First-principles data

compound; space group; system; functional; remark; result
Ga2In2PN2Sb; C2; (1+1) SL; MVS; -; calculated bandgap energy 0.75 eV
Y3Ru2Zn; P4/mmm; -; SCAN; doubtful: it includes the strain energy of another functional's geometry; formation energy -0.41 eV per atom
ErPS4; I41/amd; -; HSE06 hybrid DFT; -; maximum local spin moment 2.832 μB
CuNi2; P-3m1; -; DFT (PBEsol); -; magnetization M 0.29 μB per atom